AM05 predicts that Hf3Zr2C4N (space group R3m) has a density of states within about 0.2 eV of the Fermi level of 0.166 states/eV per atom.
SCAN predicts that GaNiPt2 (space group P4/mmm, No. 123) has a density of states within about 0.2 eV of the Fermi level of 0.396 states/eV per atom, a mean Fermi velocity of 3.732 10⁵ m/s, a spin polarisation near the Fermi level of -44.87 % and a largest spin moment on one atom of 0.726 μB.
HSE06 hybrid DFT gives TiNaS2 (space group P-3m1, No. 164) (at p = 5 GPa) a density of states within about 0.2 eV of the Fermi level of 0.440 states/eV per atom and a mean Fermi velocity of 4.333 10⁵ m/s.
DFT-LDA predicts that InPd2Hf (space group P4/mmm, No. 123) (+1.5% axial strain in the [100] direction) has a density of states within about 0.2 eV of the Fermi level of 0.507 states/eV per atom, a mean Fermi velocity of 4.080 10⁵ m/s, an energy relative to the unstrained cell of 0.996 meV/atom and a uniaxial stress, positive in tension of 1.010 GPa.
r2SCAN meta-GGA gives AuPd2Pt (space group P4/mmm, No. 123) (under biaxial strain of +2% in the (001) plane) a density of states within about 0.2 eV of the Fermi level of 1.387 states/eV per atom, a mean Fermi velocity of 2.763 10⁵ m/s and a mean in-plane stress, positive in tension of 2.225 GPa.
AM05 gives AgSc2CSn (space group P4/mmm, No. 123) a density of states within about 0.2 eV of the Fermi level of 0.417 states/eV per atom.
r2SCAN-L predicts that ScPt5In2 (space group I4/mmm) (+1.5% biaxial strain in the (001) plane, other dimensions held) has a density of states within about 0.2 eV of the Fermi level of 0.270 states/eV per atom.
N12 predicts that V2U (space group Fd-3m, No. 227) (+4.5% [001] uniaxial strain, lateral dimensions fixed) has a density of states within about 0.2 eV of the Fermi level of 2.220 states/eV per atom, an energy relative to the unstrained cell of 21.08 meV/atom and a uniaxial stress, positive in tension of 9.493 GPa.
SCAN predicts that fcc Ir (space group Fm-3m) (+4.5% shear strain between [110] and [001]) has a density of states within about 0.2 eV of the Fermi level of 0.782 states/eV per atom, a mean Fermi velocity of 8.811 10⁵ m/s, an energy relative to the unstrained cell of 26.90 meV/atom and a shear stress of 14.07 GPa.
DFT-LDA gives Y2Pt3PdAl2 (space group P3m1) (-1.5% uniaxial strain along [0001]) a density of states within about 0.2 eV of the Fermi level of 0.530 states/eV per atom.
AM05 gives ZnRu4Ni2Hf (space group Amm2, No. 38) (under biaxial strain of -2.25% in the (001) plane) a density of states within about 0.2 eV of the Fermi level of 0.911 states/eV per atom.
DFT-LDA predicts that PtPd3 (space group Cmmm) has a density of states within about 0.2 eV of the Fermi level of 1.992 states/eV per atom and a mean Fermi velocity of 2.741 10⁵ m/s.
DFT-LDA gives Co2V (space group Immm, No. 71) a density of states within about 0.2 eV of the Fermi level of 1.501 states/eV per atom, a mean Fermi velocity of 2.269 10⁵ m/s, a spin polarisation near the Fermi level of -30.69 % and a largest spin moment on one atom of 0.590 μB.
BEEF-vdW gives Ru4IrCo (space group P3m1) (-1.6% uniaxial strain along [11-20]) a density of states within about 0.2 eV of the Fermi level of 0.983 states/eV per atom, a spin polarisation near the Fermi level of -1.84 %, a largest spin moment on one atom of 1.485 μB, an energy relative to the unstrained cell of 5.341 meV/atom and a uniaxial stress, positive in tension of -7.780 GPa.
HSE06 hybrid DFT gives Ag3Li (space group Pm-3m, No. 221) (same cell size and shape as PtAg3) a density of states within about 0.2 eV of the Fermi level of 0.290 states/eV per atom and a mean Fermi velocity of 11.26 10⁵ m/s.
r2SCAN meta-GGA gives ordered Ga0.25In0.5Al0.25N (space group P4/mmm, No. 123) a density of states within about 0.2 eV of the Fermi level of 0.071 states/eV per atom.
DFT (PBEsol) predicts that CuPtCo5 (space group I4mm, No. 107) (+1.5% shear, axes [110] and [001]) has a density of states within about 0.2 eV of the Fermi level of 1.023 states/eV per atom, a spin polarisation near the Fermi level of -65.73 %, a largest spin moment on one atom of 1.723 μB, an energy relative to the unstrained cell of 1.233 meV/atom and a shear stress of 2.327 GPa.
HSE06 hybrid DFT predicts that WAs (space group P4/nmm) has a density of states within about 0.2 eV of the Fermi level of 0.358 states/eV per atom and a mean Fermi velocity of 8.250 10⁵ m/s.
r2SCAN+D3(BJ) predicts that AmNTe (space group P4/nmm, No. 129) has a density of states within about 0.2 eV of the Fermi level of 0.813 states/eV per atom, a spin polarisation near the Fermi level of 29.13 % and a largest spin moment on one atom of 4.967 μB.
DFT (PBEsol) gives Bi2VZr3Ta3 (space group P-62m, No. 189) a density of states within about 0.2 eV of the Fermi level of 0.952 states/eV per atom.
r2SCAN meta-GGA gives ThFe2Si2 (space group I4/mmm) (-2.4% uniaxial strain along [100]) a density of states within about 0.2 eV of the Fermi level of 0.608 states/eV per atom, an energy relative to the unstrained cell of 6.134 meV/atom and a uniaxial stress, positive in tension of -5.234 GPa.
r2SCAN meta-GGA predicts that Tl2TaTi3C2 (space group P3m1, No. 156) (at p = 4.5 GPa) has a density of states within about 0.2 eV of the Fermi level of 0.346 states/eV per atom.
AM05 predicts that Ru5FeSi4 (space group P4/mmm, No. 123) (remark: not the ground state; doubtful) has a density of states within about 0.2 eV of the Fermi level of 0.406 states/eV per atom.
r2SCAN meta-GGA gives AlAuNi2 (space group F-43m, No. 216) a density of states within about 0.2 eV of the Fermi level of 0.585 states/eV per atom and a mean Fermi velocity of 5.536 10⁵ m/s.